Within r²SCAN+rVV10, a surface Ir atom (bonded to 9 Ir, and to C of the adsorbate; 0.2 Å above the adsorbate-free surface's top heavy atom) beside the adsorbed product of the step Ni(CO)4 → Ni(CO)3* + CO* on Ir(111) (clean surface) (at a coverage of 0.98/nm²) (remark: the product may have lower forms) is found to have a d_min(Ir–Ir) of 2.69 Å, a longest Ir–Ir bond of 2.84 Å and a bond length between surface Ir and adsorbate C of 1.84 Å.